First-principles data

At the DFT (r2SCAN) level, Sr2Cu3O4Br2 (112) in I4/mmm (top layer Sr, then CuO2Br2) shows a work function of 3.7 eV. At the DFT (r2SCAN) level, CuAlSeS (11-1) in Cc (top layer Se, then Al, Se and Al, from the bulk band edges) shows an electron affinity of 3.7 eV. According to DFT (r2SCAN), K6CdO4 (11-20) in P63mc (top layer K (out of KO), then O (out of KO) and K) has an outer atoms move out from slab middle (K) of -0.08 Å. According to DFT (r2SCAN), a dilute Al dopant in A15 Ti3Sb (remark: it replaces Sb) has a heat of solution at saturation of 0.31 eV and a change of volume of -1.9 Å³ per solute atom. At the DFT (r2SCAN) level, Mn3Co4Ge (114) in I4/mmm (top layer Mn3Co4Ge, then Mn3Co4Ge) shows a surface energy of 2.2 J/m². According to r²SCAN with HSE06 band edges, an O monovacancy in barium zirconium oxide (BaZrO3) in R-3c (at the chemical potential limit most favorable to the defect) (remark: further charges may be stable) has a formation energy with Fermi level at valence band top (charge +2) of -6.49 eV, a formation energy with Fermi level at valence band top (charge +1) of -3.20 eV and a formation energy with Fermi level at valence band top (charge 0) of 1.07 eV. According to r²SCAN with HSE06 band edges, H at an interstitial site in Sc2SeS2 in Immm has a transition level above valence band (+1/-1) of 1.80 eV and a transition level below conduction band (+1/-1) of 0.32 eV. At the r²SCAN with HSE06 band edges level, a Sn monovacancy in orthorhombic strontium tin oxide in Pnma shows a unpaired electrons (charge -3) of 1 and a unpaired electrons (charge -4) of 0.00.